Within r²SCAN, orthorhombic TiVCr in Imma, No. 74 is found to have a Ti 3d orbital occupancy per atom of 2.8, a centroid of the occupied Ti 3d PDOS (E_F = 0) of -0.95 eV, a V 3d orbital occupancy per atom of 4.0, a centroid of the occupied V 3d PDOS (E_F = 0) of -1.25 eV, a Cr 3d orbital occupancy per atom of 5.3 and a centroid of the occupied Cr 3d PDOS (E_F = 0) of -1.33 eV.